crystal & system & theory & remark & result \\
\hline
amorphous Si$_3$N$_4$, surface groups: 4.3 NH$_2$/nm² + 4.3 NH/nm² & MoOF4 adsorbed on a full inhibitor layer of acetylacetone (enol) (bound by Hacac + NH2* → C5H7O2* + NH3; 3.4 per nm²), less one molecule per cell,, in-plane cell area 1.16 nm², pressure of the gas 10 Pa & transition-state theory on rev-vdW-DF2//r²SCAN+rVV10 & not checked against measurements; one patch of a glass that a learned potential made; the slab has a lower form; with estimated vibrations & log10 of the equilibrium site occupancy (fraction of sites) by the intact molecule at 400 °C, neglecting reactions -5.6 \\
AlN(0001) fully covered by NH$_2$ and NH$_3$ in a 3:1 ratio, one per top Al site & bis(acetylacetonato)dicarbonylruthenium adsorbed, in-plane cell area 1.00 nm², pressure of the gas 10 Pa & transition-state theory on HSE06-D3(BJ)//r²SCAN+rVV10 & not checked against measurements; crowded by its periodic images; the polar slab has an unscreened field & log10 of the equilibrium site occupancy (fraction of sites) by the intact molecule at 250 °C, neglecting reactions -8.5 \\
clean Ru(0001) & bis(tert-butylimido)bis(dimethylamido)molybdenum adsorbed, in-plane cell area 1.57 nm², pressure of the gas 10 Pa & transition-state theory on r²SCAN+rVV10 & - & log10 of the equilibrium site occupancy (fraction of sites) by the intact molecule at 250 °C, neglecting reactions 0.0 \\
clean W(110) & MoCl5 adsorbed on a full inhibitor layer of butyltrihydroxysilane (bound by Si(nBu)(OH)3 → SiC4H11O3* + ½ H2; 5.4 per nm²), less one molecule per cell,, in-plane cell area 1.48 nm², pressure of the gas 10 Pa & transition-state theory on optB88-vdW//r²SCAN+rVV10 & not checked against measurements; each molecule is taken to wait as the bound ion; the adsorbed precursor is ionized, so this holds only at about one per cell; the reference layer relaxed to a lower form; with estimated vibrations & log10 of the equilibrium site occupancy (fraction of sites) by the intact molecule at 400 °C, neglecting reactions 0.0 \\
amorphous SiO2 with 4.1 OH per nm² & MoCl5 adsorbed on a full inhibitor layer of ethanol (bound by EtOH + OH* → C2H5O* + H2O; 3.4 per nm²), 1.45 nm² cell, gas at 10 Pa & transition-state theory on HSE06-D3(BJ)//r²SCAN+rVV10 & not checked against measurements; one patch of a glass that a learned potential made; the slab has a lower form; with estimated vibrations & log10 of the equilibrium site occupancy (fraction of sites) by the intact molecule at 400 °C, neglecting reactions -7.5 \\
amorphous HfO2 with 6.7 OH per nm² & bis(ethylcyclopentadienyl)ruthenium adsorbed on a full inhibitor layer of 3-hexyne (bound by hexyne + H* → C6H11*; 2.5 per nm²), less one molecule per cell,, 1.19 nm² cell, gas at 10 Pa & transition-state theory on HSE06-D3(BJ)//r²SCAN+rVV10 & not checked against measurements; crowded by its periodic images; one patch of a glass that a learned potential made; with estimated vibrations & log10 of the equilibrium site occupancy (fraction of sites) by the intact molecule at 250 °C, neglecting reactions -4.3 \\
clean Cu(100) & HfCl4 adsorbed on a full inhibitor layer of (dimethylamino)trimethylsilane (bound by SiMe3(NMe2) → SiC5H14N* + ½ H2; 2.0 per nm²), less one molecule per cell,, in-plane cell area 1.01 nm², pressure of the gas 10 Pa & transition-state theory on r²SCAN+rVV10 & not checked against measurements; with estimated vibrations & log10 of the equilibrium site occupancy (fraction of sites) by the intact molecule at 250 °C, neglecting reactions 0.0 \\
H/O/TiN(111) with a full O layer on the next-layer N sites and an H:O ratio of 1:3, H sitting on O & MoCl5 adsorbed, in-plane cell area 0.93 nm², pressure of the gas 10 Pa & transition-state theory on rev-vdW-DF2//r²SCAN+rVV10 & not checked against measurements; includes a rearrangement of the surface & log10 of the equilibrium site occupancy (fraction of sites) by the intact molecule at 250 °C, neglecting reactions 0.0 \\
amorphous Al$_2$O$_3$ film surface with an areal OH density of 7.2/nm² & WCl5 adsorbed on a full inhibitor layer of acetylacetone (enol) (bound by Hacac + OH* → C5H7O2* + H2O; 3.6 per nm²), in-plane cell area 1.11 nm², pressure of the gas 10 Pa & transition-state theory on HSE06-D3(BJ)//r²SCAN+rVV10 & not checked against measurements; one patch of a glass that a learned potential made; the slab has a lower form; with estimated vibrations & log10 of the equilibrium site occupancy (fraction of sites) by the intact molecule at 400 °C, neglecting reactions -8.2 \\
clean Mo(110) & bis(ethylcyclopentadienyl)ruthenium adsorbed on a full inhibitor layer of butanal (bound by butanal → C4H7O* + ½ H2; 5.9 per nm²), in-plane cell area 1.54 nm², pressure of the gas 10 Pa & transition-state theory on rev-vdW-DF2//r²SCAN+rVV10 & not checked against measurements; with estimated vibrations & log10 of the equilibrium site occupancy (fraction of sites) by the intact molecule at 250 °C, neglecting reactions -10.0 \\
amorphous WO$_3$ slab with a surface OH density of 4.1 per nm², modeling the native oxide on tungsten & tetrakis(dimethylamido)hafnium adsorbed, in-plane cell area 1.46 nm², pressure of the gas 10 Pa & transition-state theory on rev-vdW-DF2//r²SCAN+rVV10 & not checked against measurements; one patch of a glass that a learned potential made & log10 of the equilibrium site occupancy (fraction of sites) by the intact molecule at 250 °C, neglecting reactions -3.4 \\
(0001) facet of wurtzite-type ZnO bearing 5.6 bridging hydroxyl (OH) groups per square nanometer & aniline adsorbed, in-plane cell area 1.08 nm², pressure of the gas 10 Pa & transition-state theory on optB88-vdW//r²SCAN+rVV10 & not checked against measurements; includes a rearrangement of the surface; the polar slab has an unscreened field & log10 of the equilibrium site occupancy (fraction of sites) by the intact molecule at 250 °C, neglecting reactions -0.3 \\
hydroxylated monoclinic ZrO$_2$ ($\bar{1}$11) surface with a bridging OH density of 4.5 nm⁻² & bis(ethylcyclopentadienyl)ruthenium adsorbed on a full inhibitor layer of bis(dimethylamino)dimethylsilane (bound by SiMe2(NMe2)2 + H* → SiC4H12N* + C2H7N; 2.3 per nm²), in-plane cell area 1.33 nm², pressure of the gas 10 Pa & transition-state theory on HSE06-D3(BJ)//r²SCAN+rVV10 & not checked against measurements; the reference layer relaxed to a lower form; with estimated vibrations & log10 of the equilibrium site occupancy (fraction of sites) by the intact molecule at 250 °C, neglecting reactions -8.9 \\